First-principles data

At the LAK on r2SCAN geometries level, a Zn atom (bonded to 4 O at 1.87 to 2.14 Å) in reduced-density amorphous InGaZnO₄ (ρ = 5.53 g cm⁻³) (quenched, defect-free, sample ID 6) (remark: such values missed their lab check; a learned potential made the glass) shows a QCC C_Q for Zn-67 of 46.0 MHz.